Computed values

Compound; Symmetry; Functional; Heat of formation [eV/atom]
SnMgK; P4/nmm; GGA-PBE; -0.2